HfLa2MnO6 (P4/mmm, No. 123) was studied in PBEsol, where its ΔEf equals -2.99 eV per atom.